Relaxed structures from a DFT study of RuCp2 adsorbed on fluorinated bixbyite Y2O3(111), with 3.1 bridging F per nm²

They can include metastable forms and reference structures, such as a clean host or a free molecule. Learned potentials proposed many of the starting structures, and made any amorphous part.

A slab (C10F12H10O66RuY48), relaxed in r2SCAN+rVV10 with the first 43 atoms held:
147
Lattice="14.9658 0 0 -7.4829 12.9608 0 0 0 30" pbc="T T F"
F 4.047 0.017 5.001
F 12.923 3.493 5
F 5.474 9.456 5.006
F 0.049 6.609 5.212
F -1.782 9.61 5.212
F 1.732 9.696 5.212
O 3.622 6.319 5.573
O -3.82 6.661 5.574
O 0.197 12.935 5.573
O 10.936 0.109 5.799
O 9.258 3.16 5.781
O 2.113 3.43 5.799
O 5.593 3.358 5.781
O 7.597 6.435 5.781
O 9.4 9.412 5.8
Y -1.974 5.538 6.064
Y 3.67 8.479 6.064
Y -1.698 11.896 6.064
Y 3.773 2.04 6.223
Y 7.346 2.067 6.154
Y 11.31 2.242 6.223
Y 9.499 5.325 6.154
Y 5.602 5.561 6.154
Y 7.366 8.671 6.223
Y 0 8.637 6.348
Y 1.764 5.469 6.401
Y -3.626 8.694 6.401
Y 1.86 11.75 6.401
Y 0.272 2.369 6.498
Y -5.563 11.536 6.499
Y 5.291 12.004 6.497
O 1.866 0.789 6.745
O 13.347 1.215 6.743
O 7.237 10.947 6.746
O 5.519 0.789 7.097
O 11.52 4.381 7.097
O -0.263 4.499 7.071
O 5.409 7.783 7.095
O 3.713 10.479 7.072
O -3.451 10.934 7.072
O -1.658 7.551 7.281
O 1.77 7.746 7.28
O -0.112 10.617 7.281
O 7.58 2.32 8.295
O 5.702 5.232 8.294
O 9.163 5.402 8.295
O 11.046 1.95 8.458
O 3.651 2.414 8.459
O 7.75 8.588 8.459
O 2.034 5.141 8.614
O -4.045 8.624 8.616
O 2.01 12.149 8.615
O 0.252 2.145 8.724
O -5.748 11.665 8.725
O 5.496 12.101 8.724
Y 2.118 0.929 9.101
Y 13.1 1.365 9.099
Y 7.231 10.659 9.102
Y 5.637 1.33 9.186
Y 10.993 4.212 9.185
Y 5.818 7.411 9.185
Y 0.004 4.327 9.31
Y 7.482 4.318 9.344
Y -3.736 10.789 9.311
Y 3.73 10.799 9.312
Y 9.151 1.232 9.442
Y 3.975 4.415 9.442
Y 9.321 7.306 9.442
Y 1.871 7.261 9.501
Y -2.127 7.703 9.504
Y 0.256 10.95 9.503
O -0.258 6.496 9.877
O 1.982 9.485 9.874
O -1.724 9.931 9.877
O 4.032 0.003 10.005
O 12.944 3.485 10.002
O 5.472 9.464 10.005
O 7.218 0.07 10.162
O 11.295 6.213 10.16
O 3.934 6.67 10.16
O 5.793 3.219 10.368
O 9.279 3.405 10.368
O 7.374 6.331 10.368
O 13.197 0.882 11.333
O 1.652 1.088 11.335
O 7.602 10.981 11.335
O 9.576 0.866 11.523
O 3.446 4.231 11.525
O 9.427 7.855 11.525
O 0.277 4.174 11.554
O -4.001 10.627 11.557
O 3.722 11.108 11.559
O 1.639 7.383 11.809
O -1.905 7.845 11.815
O 0.271 10.69 11.814
Y -0.288 6.305 12.12
Y 2.163 9.545 12.111
Y -1.87 10.055 12.11
Y -1.751 3.175 12.207
Y 5.605 9.852 12.211
Y -3.855 12.886 12.21
Y -7.482 12.957 12.261
Y 3.659 6.366 12.388
Y -3.796 6.597 12.389
Y 0.135 12.946 12.394
Y 9.371 3.073 12.517
Y 5.46 3.305 12.517
Y 7.615 6.575 12.517
Y 11.306 0.167 12.553
Y 1.973 3.085 12.554
Y 9.169 9.703 12.554
O -2.115 5.216 12.82
O 4.02 8.512 12.822
O -1.904 12.18 12.825
O 7.372 2.204 12.881
O 9.369 5.279 12.881
O 5.705 5.471 12.882
O 3.814 1.953 13.064
O 11.366 2.325 13.061
O 7.269 8.677 13.064
F -0.05 2.034 13.407
F 5.744 11.897 13.406
F -5.694 11.982 13.407
F 2.116 5.114 13.672
F -4.128 8.55 13.684
F 1.996 12.283 13.697
C -0.021 7.371 14.938
H -2.189 7.998 14.909
C 1.181 8.158 14.924
C -1.143 8.267 14.905
C 0.805 9.542 14.874
C -0.632 9.608 14.863
H 1.464 10.402 14.874
H -1.214 10.524 14.863
H -0.065 6.293 15.024
H 2.19 7.776 14.95
Ru 0.024 8.649 16.692
H 1.402 10.53 18.446
H -1.292 10.599 18.417
C -0.024 7.497 18.539
H 2.169 7.946 18.543
H -2.192 8.059 18.495
C 1.153 8.306 18.523
C -1.158 8.365 18.498
C -0.681 9.71 18.458
C 0.746 9.674 18.473
H -0.053 6.419 18.57
